Simulation summary

amorphous Ga-Zn-O with Ga:Zn = 1:2, Zn atom (with a share of the trapped electrons; neighbours O at 1.89 and 1.99 Å; nearest metal Zn at 2.41 Å; 4.13 Å from the defect) at interstitial H (charge -1; as a hydroxyl; nearest metals Ga at 2.4 Å, Ga at 2.6 Å, Zn at 2.6 Å, Zn at 2.8 Å and Zn at 3.0 Å) by LAK ΔSCF on r2SCAN geometries (remark: not checked against measurements; a learned potential made the glass; metals trap two of the electrons, and in HSE06 such forms are almost never as stable as charge +1; without the cell's charged background, about 0.2 eV higher per unit of positive charge) → Zn 2p XPS binding energy shift vs. the mean over Zn atoms in the defect-free film 0.27 eV
amorphous InGaZnO4 quenched at 3 K/ps, metal atom (of those within 4 Å) whose 1s level changes most at interstitial H (charge +1) by r2SCAN ΔSCF (remark: not checked against measurements; a learned potential made the glass; without the cell's charged background, about 0.2 eV higher per unit of positive charge; most sites include a lasting rearrangement of the glass) → mean shift in Zn 2p core-electron binding energy (ΔCEBE) across 7 sites where the atom is zinc, measured from that element's average in the defect-free film 0.21 eV, lowest Zn 2p chemical shift from the mean zinc binding energy in the defect-free film (7 sites where the atom is zinc) -0.19 eV, Zn 2p BE shift vs. the defect-free film's Zn mean (highest of 7 sites occupied by Zn) 0.70 eV
amorphous In-Zn-O with In:Zn = 1:5, Zn atom (neighbours O at 1.95, 1.98 and 1.99 Å; H at 1.61 Å; nearest metal Zn at 2.82 Å; 1.61 Å from the defect) at interstitial H (charge -1; as H on metal; nearest metals Zn at 1.6 Å, Zn at 1.7 Å, Zn at 2.4 Å, Zn at 2.5 Å and In at 3.1 Å) by r2SCAN ΔSCF (remark: not checked against measurements; a learned potential made the glass; usually not the lowest form at this charge; without the cell's charged background, about 0.2 eV higher per unit of positive charge) → Zn 2p XPS binding energy shift vs. the mean over Zn atoms in the defect-free film -0.06 eV
amorphous Ga-Zn-O with Ga:Zn = 1:1, Zn atom (neighbours O at 1.94, 1.97 and 2.03 Å; H at 1.72 Å; nearest metal Ga at 2.76 Å; 1.72 Å from the defect) at an O vacancy holding one H (charge +1; as H on metal; the missing O was bonded to 1 Ga and 3 Zn; nearest metals Zn at 1.9 Å, Zn at 1.9 Å, Ga at 2.0 Å, Zn at 2.4 Å and Zn at 3.7 Å) by r2SCAN ΔSCF (remark: not checked against measurements; a learned potential made the glass; without the cell's charged background, about 0.2 eV higher per unit of positive charge) → Zn 2p XPS binding energy shift vs. the mean over Zn atoms in the defect-free film 0.68 eV
amorphous In-Zn-O with In:Zn = 2:1, Zn atom (neighbours O at 2.03, 2.07, 2.19 and 2.21 Å; H at 1.65 Å; nearest metal Zn at 3.07 Å; 1.65 Å from the defect) at two interstitial H from a split H2 (charge 0; as one H on metal and a hydroxyl; the metals nearest to either H are Zn at 1.6 Å, Zn at 2.4 Å, In at 2.5 Å, Zn at 2.6 Å and In at 2.7 Å) by LAK ΔSCF on r2SCAN geometries (remark: not checked against measurements; a learned potential made the glass) → Zn 2p XPS binding energy shift vs. the mean over Zn atoms in the defect-free film 0.05 eV
amorphous In-Ga-Zn-O (In:Ga:Zn = 1:3:6), Zn atom (neighbours O at 1.88, 1.90, 1.92 and 2.21 Å; nearest metal Zn at 2.94 Å; 2.33 Å from the defect) at interstitial H (charge +1; as a hydroxyl; nearest metals Zn at 2.3 Å, Ga at 2.5 Å, Ga at 2.6 Å, Zn at 2.7 Å and Ga at 3.1 Å) by LAK ΔSCF on r2SCAN geometries (remark: not checked against measurements; a learned potential made the glass; without the cell's charged background, about 0.2 eV higher per unit of positive charge) → Zn 2p XPS binding energy shift vs. the mean over Zn atoms in the defect-free film 0.19 eV
amorphous In-Ga-Zn-O (In:Ga:Zn = 1:1:2), Zn atom (with a share of the trapped electrons; neighbours O at 1.98, 2.00 and 2.22 Å; nearest metal In at 2.67 Å; 1.42 Å from the defect) at an O vacancy with one H 3.7 Å away (charge -1; as H on metal; the missing O was bonded to 2 Ga and 1 Zn; the metals nearest to the vacant site are Zn at 1.4 Å, In at 1.9 Å, Zn at 2.3 Å, Ga at 3.0 Å and Zn at 3.3 Å) by r2SCAN ΔSCF (remark: not checked against measurements; a learned potential made the glass; metals trap two of the electrons, and in HSE06 such forms are almost never as stable as charge +1; without the cell's charged background, about 0.2 eV higher per unit of positive charge) → Zn 2p XPS binding energy shift vs. the mean over Zn atoms in the defect-free film 0.18 eV